DFT results

cubic In$_{4}$AsP$_{3}$ in P$\bar{4}$3m, no. 215 was studied in SevenNet-0 (machine-learned potential), where its average volume per atom equals 27.0 Å3/atom. monoclinic YScIn$_{2}$N$_{4}$ in Cm, no. 8 was studied in r2SCAN, where its average volume per atom equals 12.9 Å3/atom.